[DD-PBE0 on HSE06 geometries] wurtzite ZnO (P63mc), nitrogen in an interstitial position, charge +1, spin 1, about Cs symmetry, nucleus: Zn with 4 O at 1.92 to 2.13 Å, 2.85 Å from the atom with the most spin (remark: the isotropic part lacks core polarization): a_iso(⁶⁷Zn) = 2.74 MHz, ⁶⁷Zn anisotropic hyperfine constant b (A∥ = a + 2b) = 1.00 MHz
[DD-PBE0 on HSE06 geometries] monoclinic InGaZnO4 (P2/m), aluminum substituting for zinc next to a zinc vacancy, Ga and Zn ordered in rows, charge 0, spin 1/2, about C1 symmetry, nucleus: Zn with 4 O at 1.97 to 2.00 Å, 2.0 Å from the atom with the most spin (remark: this charge is never the stable one; the isotropic part lacks core polarization): a_iso(⁶⁷Zn) = -15.2 MHz, ⁶⁷Zn anisotropic hyperfine constant b (A∥ = a + 2b) = -1.07 MHz